DFT results

Within optB86b-vdW, a 5-layer stack of BN in Ab Ca Ab Bc Cb stacking (sites lettered from the bottom, anions in capitals) (remark: not checked against measurements) is found to have a perpendicular separation of neighbouring atomic planes across the gap between layers 1 and 2 from the bottom of 3.255 Å, a perpendicular separation of neighbouring atomic planes across the gap between layers 2 and 3 from the bottom of 3.247 Å, a perpendicular separation of neighbouring atomic planes across the gap between layers 3 and 4 from the bottom of 3.251 Å and a perpendicular separation of neighbouring atomic planes across the gap between layers 4 and 5 from the bottom of 3.275 Å.

Within rev-vdW-DF2, a 5-layer stack of MoS2 in AbA CaC AcA BaB AbA stacking (site order: bottom to top, uppercase = anion) (remark: not checked against measurements) is found to have a perpendicular separation of neighbouring atomic planes across the gap between layers 1 and 2 from the bottom of 3.018 Å, a perpendicular separation of neighbouring atomic planes across the gap between layers 2 and 3 from the bottom of 3.040 Å, a perpendicular separation of neighbouring atomic planes across the gap between layers 3 and 4 from the bottom of 3.017 Å and a perpendicular separation of neighbouring atomic planes across the gap between layers 4 and 5 from the bottom of 3.042 Å.

4 ML WS2 with layer sequence (AbA)(BcB)(AbA)(BaB) (site order: bottom to top, uppercase = anion) was studied in r2SCAN+rVV10, where its perpendicular separation of neighbouring atomic planes across the gap between layers 1 and 2 from the bottom equals 3.128 Å, its perpendicular separation of neighbouring atomic planes across the gap between layers 2 and 3 from the bottom equals 3.120 Å and its perpendicular separation of neighbouring atomic planes across the gap between layers 3 and 4 from the bottom equals 3.136 Å.

Within rev-vdW-DF2, a 3-layer MoSe2 slab with the stacking sequence AbA-BaB-AbA (site order: bottom to top, uppercase = anion) (remark: not checked against measurements) is found to have a perpendicular separation of neighbouring atomic planes across the gap between layers 1 and 2 from the bottom of 3.165 Å and a perpendicular separation of neighbouring atomic planes across the gap between layers 2 and 3 from the bottom of 3.165 Å.

Within rev-vdW-DF2, a stack of WSe2, MoSe2 and WSe2 (bottom to top) in AbA CaC AcA stacking (sites lettered from the bottom, anions in capitals, strained to a common lattice) (remark: not checked against measurements) is found to have a perpendicular separation of neighbouring atomic planes across the gap between layers 1 and 2 from the bottom of 3.172 Å and a perpendicular separation of neighbouring atomic planes across the gap between layers 2 and 3 from the bottom of 3.168 Å.

Within r2SCAN+rVV10, a 5-layer stack of WSe2 in AbA BaB CbC BaB AbA stacking (site order: bottom to top, uppercase = anion) is found to have a perpendicular separation of neighbouring atomic planes across the gap between layers 1 and 2 from the bottom of 3.266 Å, a perpendicular separation of neighbouring atomic planes across the gap between layers 2 and 3 from the bottom of 3.273 Å, a perpendicular separation of neighbouring atomic planes across the gap between layers 3 and 4 from the bottom of 3.273 Å and a perpendicular separation of neighbouring atomic planes across the gap between layers 4 and 5 from the bottom of 3.266 Å.

a 4-layer stack of InSe in AbbA CaaC AccA CbbC stacking (site order: bottom to top, uppercase = anion) was studied in LDA (remark: not checked against measurements), where its perpendicular separation of neighbouring atomic planes across the gap between layers 1 and 2 from the bottom equals 2.876 Å, its perpendicular separation of neighbouring atomic planes across the gap between layers 2 and 3 from the bottom equals 2.954 Å and its perpendicular separation of neighbouring atomic planes across the gap between layers 3 and 4 from the bottom equals 2.876 Å.

Within r2SCAN+rVV10, a MoS2/WS2/WS2 trilayer with AbA CaC AbA stacking (bottom to top) (stacking written from the bottom layer up, anion sites capitalized, lattice mismatch fully accommodated by strain) (remark: not checked against measurements) is found to have a perpendicular separation of neighbouring atomic planes across the gap between layers 1 and 2 from the bottom of 3.114 Å and a perpendicular separation of neighbouring atomic planes across the gap between layers 2 and 3 from the bottom of 3.132 Å.

a 4-layer stack of H-MoTe2 in AbA BcB CbC AcA stacking (site order: bottom to top, uppercase = anion) was studied in rev-vdW-DF2 (remark: not checked against measurements), where its perpendicular separation of neighbouring atomic planes across the gap between layers 1 and 2 from the bottom equals 3.440 Å, its perpendicular separation of neighbouring atomic planes across the gap between layers 2 and 3 from the bottom equals 3.403 Å and its perpendicular separation of neighbouring atomic planes across the gap between layers 3 and 4 from the bottom equals 3.440 Å.

a 3-layer stack of α-In2Se3 (fourfold side down) in AbBcA BcCaB CaAbC stacking (site order: bottom to top, uppercase = anion) was studied in rev-vdW-DF2 (remark: not checked against measurements; rough, as the gap is nearly or fully closed), where its perpendicular separation of neighbouring atomic planes across the gap between layers 1 and 2 from the bottom equals 2.897 Å and its perpendicular separation of neighbouring atomic planes across the gap between layers 2 and 3 from the bottom equals 2.893 Å.

a stack of α-In2Se3-type In2S3 (fourfold side up), α-In2Se3-type In2S3 (fourfold side down) and α-In2Se3-type In2S3 (fourfold side up) (bottom to top) in AcBbA BcCaB CbAaC stacking (site order: bottom to top, uppercase = anion) was studied in r2SCAN+rVV10 (remark: not checked against measurements), where its perpendicular separation of neighbouring atomic planes across the gap between layers 1 and 2 from the bottom equals 3.018 Å and its perpendicular separation of neighbouring atomic planes across the gap between layers 2 and 3 from the bottom equals 2.983 Å.

Within optB86b-vdW, a 5-layer stack of GaS in AbbA CaaC AbbA CaaC AbbA stacking (sites lettered from the bottom, anions in capitals) (remark: not checked against measurements) is found to have a perpendicular separation of neighbouring atomic planes across the gap between layers 1 and 2 from the bottom of 3.128 Å, a perpendicular separation of neighbouring atomic planes across the gap between layers 2 and 3 from the bottom of 3.128 Å, a perpendicular separation of neighbouring atomic planes across the gap between layers 3 and 4 from the bottom of 3.128 Å and a perpendicular separation of neighbouring atomic planes across the gap between layers 4 and 5 from the bottom of 3.128 Å.